Simulation summary

formula	space group	case	theory	result
zinc thioaluminate (ZnAl2S4)	I-4, #82	(1 1 0) surface, outermost layer half a plane of AlS2, subsurface ZnAlS2, from the bulk band edges	r2SCAN meta-GGA	ionization potential 7.5 eV
GeAs4Se7	P-3m1, #164	(10-14) surface, outermost layer Se, subsurface Se and GeAs4Se3	r2SCAN+rVV10	outer atoms move out from slab middle (Se) -0.13 Å